Computed values

We ran TASK on r²SCAN geometries on CdTe:As (F-43m, N_As = 9.0×10²⁰ cm⁻³, 6.25% of Te sites) (periodically arranged neutral impurities, cell dimensions from r2SCAN+rVV10 for the undoped crystal, no spin-orbit interaction) (remark: the same calculation in HSE06 missed its lab check) and found that its BM shift (undoped host, RBA, same hole density p) is 0.362 eV, its rigid-band optical mass of the undoped host at the same hole density is 0.640 mₑ and its unscreened plasma energy of the undoped host in the rigid-band approximation at the same hole concentration is 1.39 eV.
We ran optB88-vdW//rev-vdW-DF2 on the reaction [Al(N(CH3)2)3]2(g) + 1/2 [NiCl2]2(g) → Ni(s) + 2 Al(N(CH3)2)2Cl(g) + 2 CH3NCH2(g) + H2(g) (remark: this method missed its lab check, putting depositions too far uphill) and found that its electronic reaction energy ΔE_r is 1.85 eV, its reaction free energy ΔG(T = 200 °C, p_i = 1 bar for each gas) is -1.27 eV, its reaction free energy ΔG(T = 300 °C, p_i = 1 bar for each gas) is -1.84 eV and its reaction free energy ΔG(T = 400 °C, p_i = 1 bar for each gas) is -2.40 eV.
We ran HSE06 ΔSCF on an O atom (bonded to 3 Al at 1.79 to 1.82 Å; 2.4 Å from the defect's centre; 5.0 Å into the amorphous Al2O3 from the interface) at an O vacancy (charge +2; 4.2 Å into the amorphous Al2O3 from the interface) in a stack of amorphous In3GaZn2O8 capped with amorphous Al2O3 (remark: atoms' shifts narrowly missed their lab check; one small model of the interface; includes a wider rearrangement of the stack; an unsure alignment) and found that its core-level shift (CLS) of O 1s from its mean binding energy inside the pristine (defect-free) amorphous Al2O3 is 1.06 eV.
When Br on Se's site in MgZn3Se4 in P-43m (an ordered alloy) is calculated with DD-RSH-CAM (remark: this method missed its lab check), the highest thermodynamically stable charge state is 1 e and the lower end of the stable charge-state range is 0.00 e.